Computed values

1. trigonal Cu6TeSe5 in P3m1, +2% biaxial strain in the (0001) plane: PBE (remark: doubtful: the k-mesh, or the interpolation on it, may be too coarse) N(E) within ~0.4 eV of E_F 0.386 states/eV per atom
2. hexagonal Ta2NbV3N6 (tantalum niobium vanadium nitride) in P-6, +3% biaxial strain in the (0001) plane, other dimensions held: PBEsol (remark: doubtful: the average over energy may be far from the value at the Fermi level itself, and can even change the other way) N(E) within ~0.4 eV of E_F 0.253 states/eV per atom
3. orthorhombic MoFeB (molybdenum iron boride) in Fmmm, +3% biaxial strain in the (001) plane: LDA N(E) within ~0.4 eV of E_F 0.803 states/eV per atom, maximum spin magnetic moment on a single atom 1.733 Bohr magnetons
4. As4NI in P3m1: rev-vdW-DF2 N(E) within ~0.4 eV of E_F 0.326 states/eV per atom
5. orthorhombic MoIrSiGe in Pmm2: PBEsol N(E) within ~0.4 eV of E_F 0.565 states/eV per atom
6. orthorhombic Nb3TiO8 (niobium titanium oxide) in Cmmm, -4.5% uniaxial strain along [010], other dimensions held: r²SCAN N(E) within ~0.4 eV of E_F 0.432 states/eV per atom, E_strain 43.25 meV/atom, longitudinal stress in uniaxial tension (+) or compression (−) -27.34 GPa
7. rhombohedral ZrNb5N6 (zirconium niobium nitride) in R32, +4.5% biaxial strain in the (10-10) plane: PBE (remark: doubtful: the average over energy may be far from the value at the Fermi level itself, and can even change the other way) N(E) within ~0.4 eV of E_F 0.298 states/eV per atom
8. hexagonal intermetallic KFe2Hg9 in P6/mmm: PBE N(E) within ~0.4 eV of E_F 0.800 states/eV per atom, spin polarization around the Fermi energy -55.90 %, maximum spin magnetic moment on a single atom 2.812 Bohr magnetons
9. δ-molybdenum mononitride in P63mc, -3% biaxial strain in the (0001) plane, other dimensions held: PBEsol N(E) within ~0.4 eV of E_F 0.408 states/eV per atom, E_strain 47.74 meV/atom, mean in-plane stress σ_∥ (positive = tensile) -27.66 GPa
10. Zr3AlC2 in P63/mmc, on the lattice of Ti3AlC2: r²SCAN N(E) within ~0.4 eV of E_F 0.355 states/eV per atom
11. tetragonal Ba2FeNbO6 (barium iron niobate) in P4/mmm, no spin: LDA (remark: doubtful) N(E) within ~0.4 eV of E_F 0.596 states/eV per atom
12. tetragonal intermetallic LaIn6 in P4/nbm: PBE+D3(BJ) N(E) within ~0.4 eV of E_F 0.286 states/eV per atom
13. Zr2TiMoSi8 in P2: PBEsol N(E) within ~0.4 eV of E_F 0.291 states/eV per atom
14. monoclinic TiTaWN3 (titanium tantalum tungsten nitride) in Pm, at 3 GPa: r²SCAN N(E) within ~0.4 eV of E_F 0.177 states/eV per atom
15. Sc3C2F in P-3m1, P3m1 order with 17% unlike pairs: PBEsol N(E) within ~0.4 eV of E_F 0.516 states/eV per atom, relative energy taking the P-3m1 atomic ordering with 33% unlike-species pairs as zero 306.7 meV/atom
16. orthorhombic intermetallic Ta2NbAl9 in Fmmm, -0.8% uniaxial strain along [001]: PBE N(E) within ~0.4 eV of E_F 0.179 states/eV per atom, E_strain 1.004 meV/atom, longitudinal stress in uniaxial tension (+) or compression (−) -2.445 GPa